DFT results

Q: What does PET-OMat-S (machine-learned potential) give for TaPt2Ag in P4/mmm, No. 123?
A: The bulk modulus is 187 GPa.

Task: estimate the PET-OMat-S (machine-learned potential) result for NbAg2Au2 in Cm.
Answer: bulk modulus 129 GPa

Q: What does DFT-r2SCAN give for V3W5 in Im-3m, No. 229?
A: The bulk modulus is 275 GPa.

Task: estimate the DFT-PBEsol result for ordered ZrW0.5Mo1.5N3 in P312, No. 149.
Answer: bulk modulus 334 GPa

Q: What does SevenNet-0 (machine-learned potential) give for Ru3Sb in P63/mmc, No. 194?
A: The bulk modulus is 208 GPa.

Q: What does MACE-MPA-0 (machine-learned potential) give for BaPt2Au4 in I4/mmm, No. 139?
A: The bulk modulus is 114 GPa.

Task: estimate the DFT-PBEsol result for BaSrH3Br in C2/m.
Answer: bulk modulus 36 GPa

Q: What does DFT-PBEsol give for Cd2Zn5S4Se3 in R3m, No. 160?
A: The bulk modulus is 66 GPa.

Q: What does SevenNet-0 (machine-learned potential) give for ordered BaCdSi0.25Ge0.75 in I4mm, No. 107?
A: The bulk modulus is 27 GPa.

Task: estimate the DFT-r2SCAN result for Ga3BN2P2 in P-4m2, No. 115.
Answer: bulk modulus 149 GPa

Q: What does DFT (LDA) give for SnGe2C in R3m?
A: The bulk modulus is 97 GPa.

Task: estimate the MACE-MPA-0 (machine-learned potential) result for NaHg2GaTe4 in I-42m, No. 121.
Answer: bulk modulus 27 GPa

Q: What does PET-MAD-S 1.6 (machine-learned potential) give for Ge2Sn2Si3C in Amm2, No. 38?
A: The bulk modulus is 75 GPa.

Q: What does MACE-MPA-0 (machine-learned potential) give for RhIn2 in I4/mcm, No. 140?
A: The bulk modulus is 72 GPa.

Q: What does DFT-PBEsol give for Ga3Al2P4N in R3m, No. 160?
A: The bulk modulus is 92 GPa.

Q: What does DFT-HSE06 give for ScTi2Al4 in I4/mmm, No. 139?
A: The bulk modulus is 107 GPa.

Task: estimate the DFT (LDA) result for MgHe2TiF6 in Fm-3m, No. 225.
Answer: bulk modulus 94 GPa

Q: What does DFT-PBEsol give for Ru2Si in Fm-3m, No. 225?
A: The bulk modulus is 239 GPa.

Task: estimate the DFT-r2SCAN result for Pt3Ni2Cd in P4/mmm, No. 123 (remark: doubtful).
Answer: bulk modulus 203 GPa

Task: estimate the DFT-PBEsol result for KGaGeSeS3 in P1, No. 1.
Answer: bulk modulus 22 GPa

Q: What does PET-OMAD-S (machine-learned potential) give for NaAgS in P4/nmm, No. 129?
A: The bulk modulus is 46 GPa.

Task: estimate the SevenNet-l3i5 (machine-learned potential) result for Ba2SrTiSn2O9 in P-3m1, No. 164.
Answer: bulk modulus 149 GPa

Task: estimate the PET-OMAD-S (machine-learned potential) result for cubic perovskite CsMgCl3 in Pm-3m.
Answer: bulk modulus 35 GPa

Task: estimate the DFT-PBEsol result for Sc3CuO6 in P-1.
Answer: bulk modulus 182 GPa

Q: What does DFT-PBEsol give for BaCoIrO6 in P312, No. 149?
A: The bulk modulus is 100 GPa.

Q: What does DFT-PBEsol give for In6AlAs7 in I-4m2, No. 119?
A: The bulk modulus is 58 GPa.

Task: estimate the SOGGA11 result for TiSi2C3 in P63mc, No. 186.
Answer: bulk modulus 202 GPa

Q: What does PET-MAD-S 1.6+D3(BJ) (machine-learned potential) give for Bi4P2S3 in P-3m1?
A: The bulk modulus is 45 GPa.

Q: What does PBEsol+D3 give for ZnInAsSe in R3m, No. 160?
A: The bulk modulus is 64 GPa.

Q: What does PET-OMat-S (machine-learned potential) give for AgInSnTe4 in I-4?
A: The bulk modulus is 21 GPa.

Q: What does DFT (LDA) give for NaS2F2 in C2/m, No. 12?
A: The bulk modulus is 41 GPa.

Task: estimate the SevenNet-l3i5 (machine-learned potential) result for V3Au2 in I4/mmm, No. 139 (remark: doubtful: it relaxed to a cell whose proportions differ from the given one's by over 8%).
Answer: bulk modulus 190 GPa